Computed values

[r2SCAN] Cs2CdSeS (Ima2): formation energy from the elements = -1.22 eV atom⁻¹
[HSE06+D3(BJ)] Hf2SnSSe5 (Cm), +3% uniaxial strain along [010]: calculated Eg = 0.35 eV
[HISS] intermetallic KSr3Zn2 (P4mm): density of states N(E) averaged over approximately EF ± 0.2 eV = 0.835 states/eV per atom
[vdW-DF-C09] intermetallic VRu3 (P6_3/mmc): V/N = 13.3 Å³/atom
[HSE06+BSE] BeS (beryllium sulfide) (P4_2/mnm), +0.5% uniaxial strain along [001]: BSE refractive index at 589 nm = 2.384
[PBEsol] intermetallic NiCoAl (Cmcm): aggregate compressional wave velocity VP = 6.188 km s⁻¹, polycrystalline shear wave velocity = 2.953 km s⁻¹, Debye temperature from elastic constants = 441.0 K
[PBEsol] intermetallic CaLaPd6Au4 (Immm): density of states N(E) averaged over approximately EF ± 0.4 eV = 0.502 states/eV per atom, isotropic shear modulus μ (Hill approximation) = 54.51 GPa, Young's modulus (Voigt–Reuss–Hill average) = 144.4 GPa, VRH Poisson's ratio = 0.324, aggregate compressional wave velocity VP = 4.203 km s⁻¹, polycrystalline shear wave velocity = 2.143 km s⁻¹
[MACE-MPA-0 (machine-learned potential)] intermetallic ScZr3 (Pmm2): isotropic shear modulus μ (Hill approximation) = 40.79 GPa, Young's modulus (Voigt–Reuss–Hill average) = 104.7 GPa, VRH Poisson's ratio = 0.283, aggregate compressional wave velocity VP = 4.868 km s⁻¹, polycrystalline shear wave velocity = 2.678 km s⁻¹, Debye temperature from elastic constants = 311.3 K
[DD-RSH-CAM] kesterite BeCu2SnSe4: calculated Eg = 1.60 eV
[HSE06] intermetallic Ir4Ni (R-3m), -2% biaxial strain in the (0001) plane: V/N = 13.0 Å³/atom
[MACE-MPA-0 (machine-learned potential)] intermetallic TiCu5 (F-43m) (remark: without LO-TO splitting): highest Γ-point phonon frequency = 354 1/cm
[SevenNet-0 (machine-learned potential)] Na2ScBO4 (I-4): V/N = 12.2 Å³/atom
[PBEsol+DMFT] intermetallic Fe2Zn3 (P-3m1): largest paramagnetic-state d-shell local moment at long times = 1.583 μB, largest equal-time local magnetic moment of any d shell = 2.173 μB, mass enhancement m*/m = 3.678
[HSE06] CsKAgSb (P21/m), -3.6% biaxial strain in the (001) plane: a-axis length = 6.362 Å, unit-cell edge length b = 6.258 Å, cell length c = 7.904 Å, density = 4.408 g/cm³, average nearest-neighbor distance = 3.184 Å, d_min(Cs–first shell) = 3.742 Å
[TASK] perovskite potassium zinc fluoride, at 10 GPa: calculated Eg = 6.41 eV
[mTASK] Ag3Ga3S3Te2Se (P31m): calculated Eg = 0.00 eV
[r2SCAN] SbVO4 (C2): unit-cell edge length b = 5.732 Å, cell length c = 5.299 Å, density = 3.942 g/cm³, average nearest-neighbor distance = 1.753 Å, average distance from Sb to its 4 nearest neighbors = 2.087 Å; vs measured: SbVO4 (P42/mnm): density = 5980 kg/m³, or 5.98 g/cm³
[PBEsol] scandium cobalt carbide ScCoC2 (Amm2): density of states N(E) averaged over approximately EF ± 0.2 eV = 0.397 states/eV per atom, mean Fermi velocity ⟨vF⟩ = 2.716 10⁵ m/s, isotropic shear modulus μ (Hill approximation) = 106.1 GPa, Young's modulus (Voigt–Reuss–Hill average) = 269.8 GPa, VRH Poisson's ratio = 0.272, aggregate compressional wave velocity VP = 8.076 km s⁻¹
[PBEsol] Au2CuSbS4 (I-42m): wavenumber of the lowest-lying optical phonon at the Brillouin zone centre (negative if imaginary) = 18.18 1/cm
[r²SCAN+rVV10] magnesium cadmium palladium silicide MgCdPd3Si (R3m) (remark: doubtful: it includes the strain energy of another functional's geometry): ΔH_mix relative to Mg2Pd3Si (R-3m) and Cd2Pd3Si (R-3m) = -7.721 meV per atom
[EAM (force field)] intermetallic PtAgCu2 (P4mm) (remark: doubtful: it relaxed to a cell whose proportions differ from the given one's by over 8%; without LO-TO splitting): highest Γ-point phonon frequency = 236 1/cm
[vdW-DF2] RbRuF6 (rubidium hexafluororuthenate(V)) (R-3m): formation energy from the elements = -2.43 eV atom⁻¹
[r²SCAN+D3(BJ)] YBiSe2F2 (Pm): calculated Eg = 2.18 eV
[r2SCAN] yttrium zirconium boride YZr2B6 (P6/mmm): ρab (phonon-limited, 300 K) = 7.459 μΩ·cm, phonon-limited electrical resistivity ρc at 300 K = 9.252 μΩ·cm, electron-phonon mass enhancement parameter λ = 0.224, average distance an electron travels between collisions at 300 K = 20.37 nm